{"formula": "YTi15O24", "sg": "No. 148", "case": "transition: Curie", "xc": "HSE06 fit to orders", "Weiss temperature θ from exchange constants fitted to HSE06 spin-configuration energies [K]": 22}